Simulation summary

At the HSE06 level, a P-on-C substitution paired with a Cl-on-C substitution in 4H-carborundum (4H polytype, charge -1, spin 1/2, on the hexagonal site of C and the quasi-cubic site of C, about C1 symmetry, nucleus: C with 4 Si at 1.87 to 1.89 Å, 4.42 Å from the atom with the most spin) (remark: probably depends on the cell's size) shows an isotropic ¹³C hyperfine coupling a of 21.9 MHz, an axial ¹³C hyperfine coupling b (A∥ = a + 2b) of 1.41 MHz, a net spin on the atom (in its Voronoi cell) of 0.015 electrons, a net s spin on the atom (in its PAW sphere) of 0.003 electrons and a net p spin on the atom (in its PAW sphere) of 0.007 electrons. According to PBEsol (partly with r2SCAN force constants) + T-matrix, a P-on-Al substitution in alpha-aluminum(III) oxide [R-3c, No. 167] (defect charge of +2) (remark: not checked against measurements; the defect's scattering is probably a little low; a charged defect's resonance can depend on the cell's size) has a lowest resonant phonon-scattering frequency (sharp or broad, from the scattering phase shifts) of 10 THz.